Formula	Case	Theory	Remark	Result
gas-phase protolysis Cu(acac)2 + CH3OH → Cu(CH3O)(acac) + Hacac	Hacac: acetylacetone (enol), acac: acetylacetonate	collision-limit rate theory on ωB97M-V//ωB97X-D3(BJ)	this method missed its lab check on rates; no saddle was found, and the real rate may be far lower	log₁₀ of an upper limit to the reaction efficiency per collision at 100 °C in the high-pressure limit -12.4; log₁₀ of an upper limit to the reaction efficiency per collision at 200 °C in the high-pressure limit -9.4; log₁₀ of an upper limit to the reaction efficiency per collision at 300 °C in the high-pressure limit -7.4; log₁₀ of an upper limit to the reaction efficiency per collision at 400 °C in the high-pressure limit -6.0
gas-phase ligand exchange CoCp2 + AlCl3 → CoCpCl + AlCpCl2	-	collision-limit rate theory on ωB97M-V//ωB97X-D3(BJ)	not checked against measurements; no saddle was found, and the real rate may be far lower; needs a change of spin, so may be far slower	log10 of an upper bound on the reaction probability per collision (100 °C, quartet path, high-pressure limit) -4.1; log10 of an upper bound on the reaction probability per collision (200 °C, quartet path, high-pressure limit) -2.8; log10 of an upper bound on the reaction probability per collision (300 °C, quartet path, high-pressure limit) -2.0; log10 of an upper bound on the reaction probability per collision (400 °C, quartet path, high-pressure limit) -1.4
gas-phase protolysis Rh(C2H4)2(acac) + CH3OH → Rh(C2H4)2(CH3O) + Hacac	Hacac: acetylacetone (enol), acac: acetylacetonate	collision-limit rate theory on ωB97M-V//ωB97X-D3(BJ)	this method missed its lab check on rates; no saddle was found, and the real rate may be far lower	log₁₀ of an upper limit to the reaction efficiency per collision at 100 °C in the high-pressure limit -17.1; log₁₀ of an upper limit to the reaction efficiency per collision at 200 °C in the high-pressure limit -13.1; log₁₀ of an upper limit to the reaction efficiency per collision at 300 °C in the high-pressure limit -10.5; log₁₀ of an upper limit to the reaction efficiency per collision at 400 °C in the high-pressure limit -8.7
the gas-phase protolysis CoCl2 + N2H4 → Co(NH2NH)Cl + HCl	-	collision-limit rate theory on ωB97M-V//ωB97X-D3(BJ)	this method missed its lab check on rates; no saddle was found, and the real rate may be far lower; the pair may be trapped as a complex	log₁₀ of an upper limit to the reaction efficiency per collision at 100 °C in the high-pressure limit -9.0; log₁₀ of an upper limit to the reaction efficiency per collision at 200 °C in the high-pressure limit -7.0; log₁₀ of an upper limit to the reaction efficiency per collision at 300 °C in the high-pressure limit -5.6; log₁₀ of an upper limit to the reaction efficiency per collision at 400 °C in the high-pressure limit -4.7
protonolysis reaction AlF<sub>3</sub>(g) + CH<sub>3</sub>OH(g) → Al(CH<sub>3</sub>O)F<sub>2</sub>(g) + HF(g)	-	collision-limit rate theory on ωB97M-V//ωB97X-D3(BJ)	this method missed its lab check on rates; no saddle was found, and the real rate may be far lower; the pair may be trapped as a complex	log₁₀ of an upper limit to the reaction efficiency per collision at 100 °C in the high-pressure limit -5.5; log₁₀ of an upper limit to the reaction efficiency per collision at 200 °C in the high-pressure limit -4.3; log₁₀ of an upper limit to the reaction efficiency per collision at 300 °C in the high-pressure limit -3.6; log₁₀ of an upper limit to the reaction efficiency per collision at 400 °C in the high-pressure limit -3.0
exchange reaction ZnCl<sub>2</sub>(g) + BH<sub>3</sub>(g) → ZnHCl(g) + BH<sub>2</sub>Cl(g)	-	collision-limit rate theory on ωB97M-V//ωB97X-D3(BJ)	not checked against measurements; no saddle was found, and the real rate may be far lower	log₁₀ of an upper limit to the reaction efficiency per collision at 100 °C in the high-pressure limit -0.7; log₁₀ of an upper limit to the reaction efficiency per collision at 200 °C in the high-pressure limit -0.5; log₁₀ of an upper limit to the reaction efficiency per collision at 300 °C in the high-pressure limit -0.4; log₁₀ of an upper limit to the reaction efficiency per collision at 400 °C in the high-pressure limit -0.3
exchange reaction ScBr<sub>3</sub>(g) + AlI<sub>3</sub>(g) → ScBr<sub>2</sub>I(g) + AlBrI<sub>2</sub>(g)	-	collision-limit rate theory on ωB97M-V//ωB97X-D3(BJ)	not checked against measurements; no saddle was found, and the real rate may be far lower; the pair may be trapped as a complex	log₁₀ of an upper limit to the reaction efficiency per collision at 100 °C in the high-pressure limit -0.1; log₁₀ of an upper limit to the reaction efficiency per collision at 200 °C in the high-pressure limit -0.1; log₁₀ of an upper limit to the reaction efficiency per collision at 300 °C in the high-pressure limit -0.1; log₁₀ of an upper limit to the reaction efficiency per collision at 400 °C in the high-pressure limit -0.1
the gas-phase protolysis IrCl(CO)3 + N2H4 → Ir(NH2NH)(CO)3 + HCl	-	collision-limit rate theory on ωB97M-V//ωB97X-D3(BJ)	this method missed its lab check on rates; no saddle was found, and the real rate may be far lower	log₁₀ of an upper limit to the reaction efficiency per collision at 100 °C in the high-pressure limit -12.6; log₁₀ of an upper limit to the reaction efficiency per collision at 200 °C in the high-pressure limit -10.0; log₁₀ of an upper limit to the reaction efficiency per collision at 300 °C in the high-pressure limit -8.4; log₁₀ of an upper limit to the reaction efficiency per collision at 400 °C in the high-pressure limit -7.2
the gas-phase ligand exchange RhCl(CO)2 + SiH3N(CH3)2 → Rh(N(CH3)2)(CO)2 + SiH3Cl	-	collision-limit rate theory on ωB97M-V//ωB97X-D3(BJ)	not checked against measurements; no saddle was found, and the real rate may be far lower; the pair may be trapped as a complex	log₁₀ of an upper limit to the reaction efficiency per collision at 100 °C in the high-pressure limit -5.9; log₁₀ of an upper limit to the reaction efficiency per collision at 200 °C in the high-pressure limit -4.9; log₁₀ of an upper limit to the reaction efficiency per collision at 300 °C in the high-pressure limit -4.3; log₁₀ of an upper limit to the reaction efficiency per collision at 400 °C in the high-pressure limit -3.9